[PET-MAD-S 1.6 (machine-learned potential)] Mo2NbZrSiGe in P21, monoclinic, periodic 2/2 multilayer: shear modulus (Hill average) = 95.41 GPa, Young's modulus (Hill average) = 240.2 GPa, Poisson's ratio (Hill average) = 0.259, longitudinal speed of sound in a polycrystal = 6.058 km/s, transverse speed of sound in a polycrystal = 3.456 km/s, elastic Debye temperature = 449.0 K
[PET-MAD-S 1.6 (machine-learned potential)] TiTaSi in P4/mbm, tetragonal, periodic 1/1 multilayer: shear modulus (Hill average) = 97.84 GPa, Young's modulus (Hill average) = 242.8 GPa, Poisson's ratio (Hill average) = 0.240, longitudinal speed of sound in a polycrystal = 5.625 km/s, transverse speed of sound in a polycrystal = 3.288 km/s, elastic Debye temperature = 433.4 K
[LDA] ordered Ba0.5Sr0.5O in P-6m2, hexagonal, periodic 1/1 multilayer: shear modulus (Hill average) = 41.67 GPa, Young's modulus (Hill average) = 108.6 GPa, Poisson's ratio (Hill average) = 0.303, longitudinal speed of sound in a polycrystal = 4.936 km/s, transverse speed of sound in a polycrystal = 2.624 km/s, elastic Debye temperature = 335.4 K
[MACE-MPA-0 (machine-learned potential)] CoTeS in Pmn21: shear modulus (Hill average) = 52.92 GPa, Young's modulus (Hill average) = 134.6 GPa, highest zone-centre vibration of the computed cell = 262.0 cm⁻¹, Poisson's ratio (Hill average) = 0.271, longitudinal speed of sound in a polycrystal = 4.939 km/s, transverse speed of sound in a polycrystal = 2.766 km/s
[PET-OMat-S (machine-learned potential)] NiGaV6 in Pm-3, cubic, periodic 1/1 multilayer: shear modulus (Hill average) = 72.80 GPa, Young's modulus (Hill average) = 191.4 GPa, highest zone-centre vibration of the computed cell = 324.0 cm⁻¹, Poisson's ratio (Hill average) = 0.315, longitudinal speed of sound in a polycrystal = 6.274 km/s, transverse speed of sound in a polycrystal = 3.261 km/s
[PET-OMAD-S (machine-learned potential)] InAgAuCu in Pmm2, orthorhombic, periodic 1/1 multilayer: shear modulus (Hill average) = 34.33 GPa, Young's modulus (Hill average) = 93.35 GPa, highest zone-centre vibration of the computed cell = 185.3 cm⁻¹, Poisson's ratio (Hill average) = 0.359, longitudinal speed of sound in a polycrystal = 3.593 km/s, transverse speed of sound in a polycrystal = 1.683 km/s
[PET-OMat-S (machine-learned potential)] Mn2WCrTi2 in P4mm, tetragonal, periodic 1/1 multilayer: shear modulus (Hill average) = 98.42 GPa, Young's modulus (Hill average) = 248.4 GPa, Poisson's ratio (Hill average) = 0.262, longitudinal speed of sound in a polycrystal = 5.808 km/s, transverse speed of sound in a polycrystal = 3.299 km/s, elastic Debye temperature = 458.5 K
[SevenNet-l3i5 (machine-learned potential)] PtPdMo in Cmme, orthorhombic, periodic 2/2 multilayer: shear modulus (Hill average) = 59.01 GPa, Young's modulus (Hill average) = 160.7 GPa, Poisson's ratio (Hill average) = 0.361, longitudinal speed of sound in a polycrystal = 4.381 km/s, transverse speed of sound in a polycrystal = 2.042 km/s, elastic Debye temperature = 274.3 K
[SevenNet-0 (machine-learned potential)] RhNiY2 in Pmma, orthorhombic, periodic 1/1 multilayer: shear modulus (Hill average) = 22.21 GPa, Young's modulus (Hill average) = 61.54 GPa, Poisson's ratio (Hill average) = 0.385, longitudinal speed of sound in a polycrystal = 4.330 km/s, transverse speed of sound in a polycrystal = 1.870 km/s, elastic Debye temperature = 223.8 K
[PET-OMat-S (machine-learned potential)] PtPdNi2Si2 in P4mm, tetragonal, periodic 1/1 multilayer: shear modulus (Hill average) = 63.36 GPa, Young's modulus (Hill average) = 171.5 GPa, highest zone-centre vibration of the computed cell = 439.6 cm⁻¹, Poisson's ratio (Hill average) = 0.353, longitudinal speed of sound in a polycrystal = 5.227 km/s, transverse speed of sound in a polycrystal = 2.489 km/s
[PBEsol] CuAuCs2Se2 in C2/m, monoclinic: shear modulus (Hill average) = 6.02 GPa, Young's modulus (Hill average) = 16.01 GPa, Poisson's ratio (Hill average) = 0.329, longitudinal speed of sound in a polycrystal = 2.146 km/s, transverse speed of sound in a polycrystal = 1.082 km/s, elastic Debye temperature = 108.6 K
[PET-OMat-S (machine-learned potential)] IrRhSi2 in P21/m, 1 + 1 superlattice: shear modulus (Hill average) = 94.30 GPa, Young's modulus (Hill average) = 244.4 GPa, highest zone-centre vibration of the computed cell = 420.9 cm⁻¹, Poisson's ratio (Hill average) = 0.296, longitudinal speed of sound in a polycrystal = 5.633 km/s, transverse speed of sound in a polycrystal = 3.033 km/s
[MACE-MPA-0 (machine-learned potential)] ordered TiTa0.5Nb0.5 in P21/m, monoclinic, periodic 2/2 multilayer (remark: doubtful: it relaxed to a cell whose proportions differ from the given one's by over 8%): shear modulus (Hill average) = 25.65 GPa, Young's modulus (Hill average) = 72.31 GPa, Poisson's ratio (Hill average) = 0.409, longitudinal speed of sound in a polycrystal = 4.393 km/s, transverse speed of sound in a polycrystal = 1.722 km/s, elastic Debye temperature = 222.8 K
[CHGNet 0.3.0 (machine-learned potential)] ordered Mg0.5Zn0.5S in P3m1, trigonal, periodic 2/2 multilayer: shear modulus (Hill average) = 12.89 GPa, Young's modulus (Hill average) = 35.99 GPa, Poisson's ratio (Hill average) = 0.396, longitudinal speed of sound in a polycrystal = 5.037 km/s, transverse speed of sound in a polycrystal = 2.091 km/s, elastic Debye temperature = 252.7 K
[SevenNet-l3i5 (machine-learned potential)] AlAgPd2 in P4/mmm, tetragonal: shear modulus (Hill average) = 37.84 GPa, Young's modulus (Hill average) = 104.6 GPa, elastic constant C11 = 199.6 GPa, elastic constant C12 = 98.04 GPa, elastic constant C13 = 132.6 GPa, elastic constant C33 = 216.2 GPa
[MACE-MPA-0 (machine-learned potential)] CuPdHf4 in Cmmm, orthorhombic: shear modulus (Hill average) = 57.66 GPa, Young's modulus (Hill average) = 150.8 GPa, Poisson's ratio (Hill average) = 0.308, longitudinal speed of sound in a polycrystal = 4.041 km/s, transverse speed of sound in a polycrystal = 2.128 km/s, elastic Debye temperature = 264.5 K
[rigid-ion Morse (force field)] MgZnO2 in P4/mmm, 1 + 1 superlattice: shear modulus (Hill average) = 106.4 GPa, Young's modulus (Hill average) = 266.1 GPa, Poisson's ratio (Hill average) = 0.251, longitudinal speed of sound in a polycrystal = 7.669 km/s, transverse speed of sound in a polycrystal = 4.423 km/s, elastic Debye temperature = 695.5 K
[PET-MAD-S 1.6 (machine-learned potential)] InPd4Li in F-43m, cubic: shear modulus (Hill average) = 40.06 GPa, Young's modulus (Hill average) = 107.7 GPa, elastic constant C11 = 145.3 GPa, elastic constant C12 = 99.59 GPa, elastic constant C44 = 58.35 GPa, highest zone-centre vibration of the computed cell = 319.1 cm⁻¹
[PET-OMat-S+D3(BJ) (machine-learned potential)] AgPN2 in I-42d, tetragonal: shear modulus (Hill average) = 83.19 GPa, Young's modulus (Hill average) = 217.3 GPa, elastic constant C11 = 299.6 GPa, elastic constant C12 = 110.8 GPa, elastic constant C13 = 152.3 GPa, elastic constant C33 = 253.2 GPa
[PET-OMat-S (machine-learned potential)] GaAlNi2Fe4 in P-4m2, tetragonal, periodic 1/1 multilayer: shear modulus (Hill average) = 79.58 GPa, Young's modulus (Hill average) = 206.1 GPa, Poisson's ratio (Hill average) = 0.295, longitudinal speed of sound in a polycrystal = 5.954 km/s, transverse speed of sound in a polycrystal = 3.211 km/s, elastic Debye temperature = 469.2 K
[EAM (force field)] Au2Ag2Pd in Pmmn, orthorhombic, periodic 2/2 multilayer: shear modulus (Hill average) = 34.34 GPa, Young's modulus (Hill average) = 94.89 GPa, Poisson's ratio (Hill average) = 0.382, longitudinal speed of sound in a polycrystal = 3.523 km/s, transverse speed of sound in a polycrystal = 1.542 km/s, elastic Debye temperature = 203.8 K
[PET-OMAD-S (machine-learned potential)] Ga4P2SbAs in Cm, monoclinic, periodic 1/1 multilayer: shear modulus (Hill average) = 37.23 GPa, Young's modulus (Hill average) = 93.88 GPa, highest zone-centre vibration of the computed cell = 342.5 cm⁻¹, Poisson's ratio (Hill average) = 0.261, Vickers hardness (empirical estimate) = 5.621 GPa, longitudinal speed of sound in a polycrystal = 4.834 km/s
[PET-OMat-S (machine-learned potential)] NbTaZrN in P4mm, tetragonal, periodic 1/1 multilayer: shear modulus (Hill average) = 64.96 GPa, Young's modulus (Hill average) = 174.7 GPa, highest zone-centre vibration of the computed cell = 533.0 cm⁻¹, Poisson's ratio (Hill average) = 0.345, longitudinal speed of sound in a polycrystal = 5.206 km/s, transverse speed of sound in a polycrystal = 2.533 km/s
[PET-OMat-S (machine-learned potential)] Ta2Nb2C3 in R3m, 4 + 4 superlattice: shear modulus (Hill average) = 138.5 GPa, Young's modulus (Hill average) = 352.8 GPa, Poisson's ratio (Hill average) = 0.273, longitudinal speed of sound in a polycrystal = 6.341 km/s, transverse speed of sound in a polycrystal = 3.542 km/s, elastic Debye temperature = 505.3 K
[PET-OMAD-S (machine-learned potential)] ordered Ba2Zn0.5Cd0.5 in P4/nmm, tetragonal, periodic 2/2 multilayer: shear modulus (Hill average) = 11.89 GPa, Young's modulus (Hill average) = 27.63 GPa, Poisson's ratio (Hill average) = 0.162, longitudinal speed of sound in a polycrystal = 2.481 km/s, transverse speed of sound in a polycrystal = 1.576 km/s, elastic Debye temperature = 148.4 K
[MACE-MPA-0 (machine-learned potential)] SnPb2MgS4 in C2/m, monoclinic: shear modulus (Hill average) = 23.82 GPa, Young's modulus (Hill average) = 61.29 GPa, highest zone-centre vibration of the computed cell = 244.4 cm⁻¹, Poisson's ratio (Hill average) = 0.286, longitudinal speed of sound in a polycrystal = 3.688 km/s, transverse speed of sound in a polycrystal = 2.018 km/s
[SevenNet-l3i5 (machine-learned potential)] Cu2RbCl2I in P21/m, monoclinic (remark: doubtful: it relaxed to a cell whose proportions differ from the given one's by over 8%): shear modulus (Hill average) = 3.45 GPa, Young's modulus (Hill average) = 9.45 GPa, highest zone-centre vibration of the computed cell = 219.4 cm⁻¹, Poisson's ratio (Hill average) = 0.370, longitudinal speed of sound in a polycrystal = 2.065 km/s, transverse speed of sound in a polycrystal = 0.937 km/s
[SevenNet-l3i5 (machine-learned potential)] InAlGa2O4 in R-3m, rhombohedral, periodic 1/1 multilayer: shear modulus (Hill average) = 55.55 GPa, Young's modulus (Hill average) = 123.8 GPa, elastic constant C11 = 136.0 GPa, elastic constant C12 = 44.09 GPa, elastic constant C13 = -21.58 GPa, elastic constant C33 = 208.4 GPa
[MEAM (force field)] NiMn3 in P-6m2, hexagonal: shear modulus (Hill average) = 46.72 GPa, Young's modulus (Hill average) = 126.7 GPa, elastic constant C11 = 221.0 GPa, elastic constant C12 = 122.7 GPa, elastic constant C13 = 100.0 GPa, elastic constant C33 = 231.6 GPa
[SevenNet-0 (machine-learned potential)] AgPtIr2W2Mo2 in Pmm2, orthorhombic, periodic 1/1 multilayer: shear modulus (Hill average) = 58.08 GPa, Young's modulus (Hill average) = 164.1 GPa, highest zone-centre vibration of the computed cell = 184.7 cm⁻¹, Poisson's ratio (Hill average) = 0.413, longitudinal speed of sound in a polycrystal = 4.852 km/s, transverse speed of sound in a polycrystal = 1.869 km/s
[PET-OMAD-S (machine-learned potential)] In2NbVO8 in Amm2, 1 + 1 superlattice: shear modulus (Hill average) = 37.40 GPa, Young's modulus (Hill average) = 96.17 GPa, highest zone-centre vibration of the computed cell = 902.8 cm⁻¹, Poisson's ratio (Hill average) = 0.286, longitudinal speed of sound in a polycrystal = 5.046 km/s, transverse speed of sound in a polycrystal = 2.764 km/s
[SevenNet-0 (machine-learned potential)] Sc6SiGeS4 in Pmmm, orthorhombic, periodic 1/1 multilayer: shear modulus (Hill average) = 30.95 GPa, Young's modulus (Hill average) = 82.54 GPa, Poisson's ratio (Hill average) = 0.334, longitudinal speed of sound in a polycrystal = 5.828 km/s, transverse speed of sound in a polycrystal = 2.913 km/s, elastic Debye temperature = 365.1 K